According to r2SCAN+rVV10, wurtzite ZnO alloyed with Na and In at 16.7% and 16.7% of the cation sites, respectively (cell and ions relaxed to zero stress, single Zn32Na8In8O48 SQS cell) (remark: the gap is narrow, which makes responses unsure) has a mean Born effective charge of O (perpendicular to c) of -2.03 e and a mean Born effective charge of O (along c) of -2.09 e.